Simulation summary

We ran r2SCAN on Ag5In3 (space group Cmmm) and found that its plasma frequency is 7.47 eV, its rms Fermi velocity is 11.6 ×10⁵ m/s, its resistivity times mean free path is 10.8 ×10⁻¹⁶ Ω m², its lowest plasma frequency is 7.05 eV, its highest plasma frequency is 7.77 eV and its resistivity times mean free path along best axis is 10.2 ×10⁻¹⁶ Ω m².
We ran r2SCAN on triclinic Ag6ZnSn (space group P-1) and found that its reflectance (450 nm) is 70 %, its reflectance (550 nm) is 74 %, its reflectance (633 nm) is 77 % and its reflectance (650 nm) is 78 %.
When monoclinic C12H10O2S2 (space group P21/c) is calculated with r²SCAN+rVV10, the calculated band gap is 1.84 eV.
We ran r2SCAN on tetragonal Mg2RuPt9 (space group P4/mmm) and found that its mean Bader charge (Mg) is 1.66 e, its mean Bader charge (Ru) is 0.61 e and its mean Bader charge (Pt) is -0.44 e.
When tetragonal Y3Co2Pt (space group P4/mmm) is calculated with r2SCAN, the sizes of spin moments (with spin-orbit coupling, Co) is 1.45 μB and the net spin moment (with spin-orbit coupling) is 1.13 μB per formula unit.
When triclinic K2CdCr2O8·2H2O (space group P-1) is calculated with r2SCAN, the mean Bader basin volume (K) is 19.1 Å³, the mean Bader basin volume (Cd) is 14.5 Å³, the mean Bader basin volume (Cr) is 7.3 Å³, the mean Bader basin volume (O) is 17.3 Å³ and the mean Bader basin volume (H) is 1.6 Å³.
When trigonal Eu3MgTa2O9 (space group P-3m1) is calculated with r2SCAN, the net moment is 1.40 μB/atom.
We ran r2SCAN on tetragonal Y4AuAl3 (space group P4/mmm) and found that its calculated band gap with spin-orbit coupling is 0.00 eV.
We ran r2SCAN on Pd6AgAu2 (space group C2/m) and found that its states at the Fermi level is 0.98 per eV per atom.
When YSb3 (space group Pmm2) is calculated with r²SCAN+rVV10, the unscreened plasma energy of free electrons is 1.89 eV, the least unscreened plasma energy over polarisations is 0.72 eV, the lowest plasmon is 14.90 eV, the sunlight absorbed by an opaque piece is 41 %, the daylight through a 10 nm film is 16 % and the width of hyperbolic range is 0.14 eV.
When trigonal PuICl (space group P3m1) is calculated with r²SCAN+rVV10, the interband ε2 (3 eV) is 0.99 and the interband ε2 (5 eV) is 2.5.
We ran r2SCAN on Ba3In2Ga3 (space group P63/mmc) and found that its mean Bader charge (Ba) is 1.12 e, its mean Bader charge (In) is -0.75 e and its mean Bader charge (Ga) is -0.62 e.
When hexagonal SrRh6GeAs3 (space group P-6m2) is calculated with r2SCAN, the interband ε2 (0.5 eV) is 48, the interband ε2 (0.75 eV) is 34, the interband ε2 (1 eV) is 22, the interband ε2 (1.25 eV) is 23, the interband ε2 (1.5 eV) is 26 and the interband ε2 (2 eV) is 21.
When orthorhombic ZrPdSb (space group Pnma) is calculated with r2SCAN, the nearest neighbours (Pd–Sb) is 2.64 Å and the nearest neighbours (Zr–Sb) is 2.95 Å.
We ran r2SCAN on tetragonal CrRh3Pt12 (space group P4/mmm) and found that its states at the Fermi level per eV per atom of its element (Cr 3d) is 1.28, its states at the Fermi level per eV per atom of its element (Rh 4d) is 1.74 and its states at the Fermi level per eV per atom of its element (Pt 5d) is 1.15.
We ran r2SCAN on monoclinic Ba2Pd6SnGe (space group C2/m) and found that its electrons per atom (filled shells, Ba 5p) is 6.0, its band centre from the Fermi level (filled shells, Ba 5p) is -13.62 eV, its electrons per atom (filled shells, Pd 4d) is 9.5, its band centre from the Fermi level (filled shells, Pd 4d) is -2.86 eV, its electrons per atom (filled shells, Sn 5s) is 1.4 and its band centre from the Fermi level (filled shells, Sn 5s) is -8.01 eV.